Computed values

DFT-PBEsol run on Hf2TiSe2Te4, Bi substituting for Te (next to 3 Hf) in a sheet, 1 in 12 finished: N(E) within ~0.4 eV of E_F = 0.382 states/eV per atom
MS-B86bl run on triclinic Pt3Ag2 (P1) finished: N(E) within ~0.4 eV of E_F = 0.861 states/eV per atom
DFT-HSE06 run on rhombohedral Y2CuSe (R-3m), La_Y defect, 1 out of 14 finished: N(E) within ~0.4 eV of E_F = 0.591 states/eV per atom
vdW-DF2 run on monoclinic Cu4ZnAl (C2/m), Cd_Zn defect, 1 out of 6 (remark: doubtful) finished: N(E) within ~0.4 eV of E_F = 0.260 states/eV per atom
r2SCAN+SOC run on orthorhombic Zr5Ge3 (Fmmm), Si_Ge defect (9-fold site), 1 out of 12 finished: N(E) within ~0.4 eV of E_F = 0.862 states/eV per atom
OFR2 run on Ta4AuC2P (P-6m2), neutral C-on-Au antisite, 32-atom cell finished: N(E) within ~0.4 eV of E_F = 0.343 states/eV per atom
r2SCAN+rVV10 run on CoAgCu (P2/m) finished: N(E) within ~0.4 eV of E_F = 0.537 states/eV per atom, spin polarization near the Fermi level = -49.11 %, highest spin moment of any atom = 2.060 μ_B
DFT (LDA) run on hexagonal ZrCoZn (P-62m) finished: N(E) within ~0.4 eV of E_F = 0.837 states/eV per atom
DFT-r2SCAN run on cubic VIr3 (Pm-3m), Nb_V defect, 1 out of 8 finished: N(E) within ~0.4 eV of E_F = 0.553 states/eV per atom
DFT-PBEsol run on monoclinic SrPdIn4 (P21/m), Ca_Sr defect, 1 out of 4 (remark: doubtful) finished: N(E) within ~0.4 eV of E_F = 0.391 states/eV per atom
DFT-r2SCAN run on hexagonal MnAuCu6 (P-6m2), Mn_Cu^{0} defect (site 1 of 2), supercell of 24 atoms (remark: not the ground state) finished: N(E) within ~0.4 eV of E_F = 0.378 states/eV per atom, spin polarization near the Fermi level = -16.66 %, total spin moment per cell = 17.36 μ_B, highest spin moment of any atom = 4.132 μ_B
DFT-r2SCAN run on hexagonal La6CoZn2 (P-62m), Cd_Zn defect, 1 out of 6 finished: N(E) within ~0.4 eV of E_F = 1.126 states/eV per atom
DFT-HSE06 run on hexagonal Zr3TiWSi3 (P-6c2) finished: N(E) within ~0.4 eV of E_F = 0.461 states/eV per atom
DFT-PBEsol run on rhombohedral Rh3Cu5 (R-3m) finished: N(E) within ~0.4 eV of E_F = 0.915 states/eV per atom
DFT-r2SCAN run on TiZr4In (P2/m) finished: N(E) within ~0.4 eV of E_F = 1.195 states/eV per atom, Voigt–Reuss–Hill shear modulus = 40.05 GPa, modulus of elasticity (Hill average) = 105.7 GPa, isotropic Poisson ratio (VRH) = 0.320, polycrystalline longitudinal sound velocity = 4.756 km/s, speed of sound (shear waves, polycrystal) = 2.448 km/s
r2SCAN+rVV10 run on monoclinic Pt3SSe2Te3 (Cm), Se_Te^{0} defect (site 1 of 3), supercell of 27 atoms finished: N(E) within ~0.4 eV of E_F = 0.267 states/eV per atom
HSE03 run on hexagonal Ba5Ga5Sn (P-6m2), Si_Ga defect (3-fold site), 1 out of 20 finished: N(E) within ~0.4 eV of E_F = 0.299 states/eV per atom
vdW-DF3-opt1 run on monoclinic Pt3Si (C2/m), Al_Si defect, 1 out of 8 finished: N(E) within ~0.4 eV of E_F = 0.376 states/eV per atom
DFT-PBEsol run on β-LiPb, Ni_Li defect, 25% Ni substitution finished: N(E) within ~0.4 eV of E_F = 0.424 states/eV per atom
DFT-PBEsol run on hexagonal Ca2Au3Bi (P6/mmm), Sc_Ca defect (next to 12 Au and 2 Ca), 1 out of 12 (remark: doubtful) finished: N(E) within ~0.4 eV of E_F = 0.355 states/eV per atom
r2SCAN+SOC run on rhombohedral Ag4GeSb3Te8 (R-3m), Se_Te defect (next to 3 Ag and 3 Sb), 12.5% Se substitution finished: N(E) within ~0.4 eV of E_F = 0.272 states/eV per atom
BEEF-vdW run on Ba2PdZn3Ga4 (P-4m2) finished: N(E) within ~0.4 eV of E_F = 0.505 states/eV per atom
DFT (LDA) run on Ti8InPbSn2 (Imm2) finished: N(E) within ~0.4 eV of E_F = 1.077 states/eV per atom
HISS run on orthorhombic Sr3Sn5 (Cmcm) finished: N(E) within ~0.4 eV of E_F = 0.336 states/eV per atom